DFT results

## ScCoSn2 in Cmcm
r²SCAN results
average Bader charge of Sc: 1.49 e
average Bader charge of Co: -0.74 e
average Bader charge of Sn: -0.38 e

## Zr2NbAl2 in P4/mbm
r²SCAN results
average Bader charge of Zr: 1.12 e
average Bader charge of Nb: -0.09 e
average Bader charge of Al: -1.08 e

## C14H20CaO2 in Fdd2
r2SCAN+rVV10 results
average Bader charge of Ca: 1.52 e
average Bader charge of H: 0.04 e
average Bader charge of C: 0.00 e
average Bader charge of O: -1.15 e

## BaCr(AsO4)2 in C2/m
r2SCAN+U results
average Bader charge of Ba: 1.71 e
average Bader charge of Cr: 2.17 e
average Bader charge of As: 2.83 e
average Bader charge of O: -1.19 e

## Y2NiPt4Ga3 in P-4m2
r²SCAN results
average Bader charge of Y: 1.85 e
average Bader charge of Ni: 0.02 e
average Bader charge of Pt: -1.26 e
average Bader charge of Ga: 0.44 e

## Cu7Au3Al4 in C2/m
r²SCAN results
average Bader charge of Cu: -0.41 e
average Bader charge of Au: -1.26 e
average Bader charge of Al: 1.65 e

## NaRhBi in P4/nmm
r²SCAN results
average Bader charge of Na: 0.80 e
average Bader charge of Rh: -0.52 e
average Bader charge of Bi: -0.28 e

## LaFe2Ga2C in P4/mmm
r²SCAN results
average Bader charge of La: 1.44 e
average Bader charge of Fe: 0.33 e
average Bader charge of Ga: -0.39 e
average Bader charge of C: -1.31 e

## Hf2Pt3Au in P4mm
r²SCAN results
average Bader charge of Hf: 1.94 e
average Bader charge of Pt: -1.04 e
average Bader charge of Au: -0.76 e

## ScHf4Zn5 in P4/mmm
r²SCAN results
average Bader charge of Sc: 1.43 e
average Bader charge of Hf: 1.06 e
average Bader charge of Zn: -1.14 e

## AgCu5S4 in Pmmn
r²SCAN results
average Bader charge of Ag: 0.42 e
average Bader charge of Cu: 0.54 e
average Bader charge of S: -0.78 e

## Pd12Ag3Sb in P4/mmm
r²SCAN results
average Bader charge of Pd: -0.10 e
average Bader charge of Ag: 0.16 e
average Bader charge of Sb: 0.72 e

## Hf4CP2N in P-3m1
r²SCAN results
average Bader charge of Hf: 1.87 e
average Bader charge of C: -2.21 e
average Bader charge of P: -1.64 e
average Bader charge of N: -1.99 e

## HfTiFe4 in F-43m
r²SCAN results
average Bader charge of Hf: 1.33 e
average Bader charge of Ti: 1.25 e
average Bader charge of Fe: -0.65 e

## C10H16Cl4Se in C2/c
r2SCAN+rVV10 results
average Bader charge of C: 0.00 e
average Bader charge of H: 0.05 e
average Bader charge of Se: 0.81 e
average Bader charge of Cl: -0.40 e

## Y6PaO12 in R-3
r²SCAN results
average Bader charge of Y: 2.24 e
average Bader charge of Pa: 2.93 e
average Bader charge of O: -1.36 e